Calculations on the short-circuited Ru(0001)/Pca2_1-ZrO$_2$(111)/Ru(0001) heterostructure (6 cation planes thick, hcp Ru strained to fit the film, abrupt single-domain model, polarization counted from cubic fluorite, polarized from bottom to top, with one O vacancy just above cation plane 1 from the bottom (by its place in the cubic fluorite), on a site that is threefold in the bulk, one per 46 Å², neutral cell) with RPBE on r2SCAN+rVV10 geometries (remark: not checked against measurements; the vacancy moved to another sort of site, and these values are for that one) yield an uncorrected E$_{form}$ per vacancy with μ set by O$_2$ at 0 K of 3.10 eV.

Calculations on the reaction Ru(CH3)Cp(CO)2* → RuCp(CO)2* + CH3* on Ru(0001) precovered with 6.3 CH3 per nm² (surface cell area 1.59 nm²) with optB88-vdW//rev-vdW-DF2 (remark: the same calculation in rev-vdW-DF2 missed its lab check on clean surfaces' barriers; the layer rearranges into a higher form than its reference, and a lower one may exist; the search may have missed a lower arrangement of the layer; any barrier to entering the layer is left out) yield an E$_{TS}$ − E(gas-phase reactant) of -0.51 eV.

With HSE06 hybrid DFT, we obtain for the O-for-C substitution in the near-interface region of SiO$_2$ on polar-oriented 4H-SiC (0.5 Å from the SiO$_2$/4H-SiC(0001) interface (Si face, interface 1), on the SiC side, site bonded to 4 Si) (remark: one site in one model; its depth differs with its charge; this method missed its lab check) an isotropic HFCC (29Si) of the atom with the largest spin population, charge state +1 of -768.9 MHz.

With r2SCAN+rVV10, we obtain for the etch step (*N)(*O)2Si(NH2) + HF(g) → (*N)(*O)2SiF + NH3(g) (HF replacing NH2, with a neighbouring group of the surface as the proton's relay) on amorphous Si2N2O with 1.7 NH2, 3.4 OH and 3.4 NH per nm² (at the Si that starts bonded to O at 1.63, O at 1.64, N at 1.71 and N at 1.72 Å, whose 1.71 Å bond breaks, 1.18 nm² cell) (remark: one patch of a glass that a learned potential made; one site of one small amorphous model; the surface is metastable, as it has a lower form) a vacuum-aligned HOMO level of the starting slab of -5.58 eV and a pre-reaction lowest unoccupied energy level of the slab with respect to vacuum of -1.15 eV.

Calculations on an In atom (neighbours O at 2.06, 2.08, 2.11, 2.12 and 2.23 Å; nearest metal Zn at 3.19 Å) in a-In–Ga–Zn–O with cation ratio In:Ga:Zn = 1:3:6 (quenched structure 5, no defects) with r2SCAN ΔSCF (remark: not checked against measurements; a learned potential made the glass) yield an In 3d chemical shift in binding energy, referenced to the average of all In sites in the defect-free film of -0.01 eV.

Calculations on the exchange reaction TiH$_2$Br$_2$(g) + AlH$_3$(g) → TiH$_3$Br(g) + AlH$_2$Br(g) with ωB97X-D3(BJ) yield an interatomic distance R(Ti-H) of the newly created bond in the first product of 1.68 angstrom, a BO_Mayer(Ti–H) of the new bond in product 1 of 0.97, a Hirshfeld partial charge on the Ti atom of the first product of 0.49 e, a new Al–Br bond length in the second product of 2.25 angstrom, a Mayer bond order of the new Al-Br bond in the second product of 1.18 and a Hirshfeld charge at the Al center of the second product of 0.49 e.

With HSE06 hybrid DFT, we obtain for Ni substituting for Hf ($\mathrm{Ni_{Hf}}$) in t-HfO$_2$ (μ$_i$ = μ$_i$(pure element) for every species) (remark: a hybrid suits this metal reservoir poorly; not checked against measurements) a defect formation energy at mid-gap of 7.05 eV, a favoured charge state with the Fermi energy at the middle of the band gap of -2 e, a formation energy (charge +5, Fermi level at VBM) of 1.87 eV, a formation energy (charge +4, Fermi level at VBM) of 3.41 eV, a formation energy (charge +3, Fermi level at VBM) of 5.00 eV and a formation energy (charge -1, Fermi level at VBM) of 11.53 eV.

With BEEF-vdW on rescaled rev-vdW-DF2 geometries, we obtain for near-surface N migration away from the bulk at stepped Mo(321) (N coverage 10.8 atoms/nm² (6 per cell), most weakly bound atom moving from its most stable subsurface site (depth ≤ 2.15 Å) to its most stable surface site, the rest staying adsorbed) (remark: not checked against measurements; metastable, as a structure with another adatom moved lies lower; a whole plane shifted sideways, so it may depend on the slab's size) an overall activation barrier E$_a$ (not ZPE-corrected) of 1.25 eV.